First-principles data

At the PBEsol level, Ba2TiMoO6 (Fm-3m) shows a density of states N(E) averaged over approximately EF ± 0.2 eV of 0.324 states/eV per atom, a VRH shear modulus G of 107.9 GPa, an E_VRH of 271.3 GPa, a c11 of 335.5 GPa, a c12 of 111.1 GPa and a c44 of 105.2 GPa.
According to r2SCAN, Zn3NiGd2 (Pmm2, No. 25) (-0.75% strain applied along the [010] axis) has a density of states N(E) averaged over approximately EF ± 0.2 eV of 0.692 states/eV per atom, a spin polarization near EF of 13.06 % and a largest atomic spin magnetic moment of 6.921 μ_B.
According to AK13, Ni5Ba6O15 (R32, No. 155) (-1% (10-10) biaxial strain) has a total magnetic moment per atom of 0.1 μB per atom.
At the r2SCAN level, IrV8 (I4/mmm, No. 139) shows a lattice constant a of 8.968 Å, a lattice constant c of 2.972 Å, a ρ of 8.332 g cm⁻³ and an average nearest-neighbor distance ⟨dNN⟩ of 2.560 Å.
At the r2SCAN level, Ni4ZrHf2Ge2Si2 (Immm, No. 71) shows a bulk elastic modulus of 178 GPa.
At the PET-OMat-S (machine-learned potential) level, NaCuGa2Te4 (I-42m) shows a c44 of 10.67 GPa, a Hill-averaged Poisson ratio of 0.349, a polycrystalline longitudinal elastic wave velocity vl of 3.199 km s⁻¹, a transverse elastic wave velocity in the polycrystal of 1.540 km s⁻¹ and a Debye temperature from elastic constants of 163.1 K.
According to HSE06+D3, C2H4N2Te2 (P21/c) has an average distance from the Te site to the atoms in its nearest-neighbour shell of 2.012 Å.
According to PBEsol, AlHg2CuTe4 (Pmn21, No. 31) (-1% strain applied along the [100] axis) has a V/N of 30 A^3/atom.
According to r²SCAN+D3(BJ)-ATM, AlW4Ti5 (P4/mmm, No. 123) has a density of states N(E) averaged over approximately EF ± 0.2 eV of 1.165 states/eV per atom.
According to rev-vdW-DF2, TaHf3S5Te3 (P3m1, No. 156) has a theoretical energy band gap of 0.0 eV.
According to TASK, ZrAu3NaSe2S2 (Cmm2, No. 35) has a hole eff. mass (directional harmonic avg.) of 0.554 m0 and a median ħω of optical transitions of 4.920 eV.
According to BEEF-vdW, Ru (shear strain of +3.38% between the [1-100] and [0001] directions) has a density of states N(E) averaged over approximately EF ± 0.2 eV of 0.893 states/eV per atom, an average vF of 6.008 10⁵ m/s, an E_strained − E_unstrained of 8.988 meV/atom and a shear stress of 6.070 GPa.
At the M06-SX level, Al6In2Sb5As3 (P3m1, No. 156) (-1.5% (0001) biaxial strain) shows a threshold energy for strong absorption (10 per micrometer) of 2.841 eV, an optical reflectance for 589 nm light of 31.29 %, a 589 nm refractive index of 3.534, an absorption index k at 589 nm of 0.133, a 193 nm refractive index of 1.159 and an absorption index k at 193 nm of 2.597.
According to HISS, Ag2SrTe2 (P-3m1, No. 164) has a V/N of 30 A^3/atom.
According to HISS, Co2Ta2SiGe (Pm, No. 6) has a theoretical energy band gap of 0.0 eV.
At the vdW-DF3-opt1 level, CuAgAl2Te4 (Aem2) (remark: doubtful: it includes the strain energy of another functional's geometry) shows a formation energy of -0.3 eV per atom.